{"formula": "β-ytterbium borate", "xc": "GGA-PBEsol", "remark": "4f levels left out", "directional harmonic mean hole mass ⟨1/m_h*⟩⁻¹ [m_e]": 1.411, "median photon energy hν for optical transitions [eV]": 10.79}
{"formula": "tetragonal SrMoS₄", "sg": "I4₁/amd", "case": "+4.5% equibiaxial strain in (001), other strain components zero", "xc": "TASK", "directional harmonic mean hole mass ⟨1/m_h*⟩⁻¹ [m_e]": 2.377}
{"formula": "orthorhombic Pt₃Cu₂Zn₃", "sg": "Immm", "xc": "SevenNet-l3i5 (machine-learned potential)", "cell volume per atom [Å³ per atom]": 14.0}
{"formula": "rhombohedral BaRa₂Ga₃Si₃H₃", "sg": "R3", "xc": "revPBE0", "calculated direct band gap [eV]": 2.207}
{"formula": "rhombohedral Ba₂GaAl", "sg": "R3m", "xc": "r²SCAN", "remark": "doubtful", "DOS within ~0.2 eV of E_F [states/eV per atom]": 0.463, "mean Fermi velocity ⟨v_F⟩ [10⁵ m/s]": 2.583}
{"formula": "MgGa2S2Se2", "sg": "P1", "xc": "r²SCAN", "directional harmonic mean hole mass ⟨1/m_h*⟩⁻¹ [m_e]": 0.849, "Hill shear modulus [GPa]": 22.40, "polycrystalline Young's modulus (Hill) [GPa]": 56.81, "Hill-averaged Poisson ratio": 0.268, "longitudinal sound velocity v_l (polycrystalline) [km s⁻¹]": 4.299}
{"formula": "Pt2Ge3", "sg": "P63/mmc", "xc": "rSCAN", "formation enthalpy [eV/atom]": -0.34}
{"formula": "orthorhombic BeZnSeTe", "sg": "Pmm2", "case": "biaxial ε_∥ = -3%, (010) plane", "xc": "r²SCAN", "ΔE vs. the undeformed cell [meV atom⁻¹]": 16.96, "direction-averaged in-plane stress σ_ip (positive for tension) [GPa]": -4.094}
{"formula": "Mn3AsCl2Br", "sg": "Pm", "case": "-1.5% biaxial strain in the (010) plane, other dimensions held", "xc": "r²SCAN", "magnetic moment [μB/atom]": 2.11}
{"formula": "monoclinic Ni₂AuAgPb₄", "sg": "P2/m", "xc": "WC", "cell volume per atom [Å³ per atom]": 21.4}
{"formula": "trigonal NiAgPd₂In₂", "sg": "P3m1", "xc": "GGA-PBEsol", "incompressibility [GPa]": 145}
{"formula": "orthorhombic Fe₂Pd₆Au", "sg": "Fmmm", "case": "collinear AFM, moments changing sign from one (110) plane to the next", "xc": "r²SCAN-L", "magnetic moment [μB/atom]": 0.00}
{"formula": "trigonal Rb₂AgCrI₆", "sg": "P-3m1", "xc": "r²SCAN", "largest local spin magnetic moment μ_spin [μ_B]": 3.222}
{"formula": "trigonal Hf₄MoS₈Te₂", "sg": "P3m1", "xc": "rVV10", "frequency of the lowest Γ-point optical mode (negative values denote imaginary frequencies) [cm⁻¹]": 13.23}
{"formula": "monoclinic W₂SeTe₃", "sg": "Pm", "case": "biaxial ε_∥ = +0.75%, (001) plane", "xc": "mBEEF", "calculated E_gap [eV]": 0.00}
{"formula": "rhombohedral CH₆F₆N₃Sb", "sg": "R-3m", "xc": "rVV10", "remark": "without LO-TO splitting", "top zone-centre optical mode [cm⁻¹]": 3556}